DFT results

LaZn(100) (Pm$\bar{3}$m) deposited on TiNiSn(100) (F$\bar{4}$3m)
functional: r2SCAN+rVV10
remark: this method failed a lab check: work of separation
work of separation per unit area: 2.70 J/m²